{"compound": "orthorhombic La2Pt", "space_group": "Pnma, orthorhombic", "method": "DFT-r2SCAN", "⟨V_Bader⟩(La) [Å³]": 25.4, "⟨V_Bader⟩(Pt) [Å³]": 36.0}
{"compound": "monoclinic C17H21BrO", "space_group": "P2_1, monoclinic", "method": "r2SCAN+rVV10", "⟨V_Bader⟩(C) [Å³]": 9.2, "⟨V_Bader⟩(H) [Å³]": 6.9, "⟨V_Bader⟩(O) [Å³]": 13.1, "⟨V_Bader⟩(Br) [Å³]": 37.6}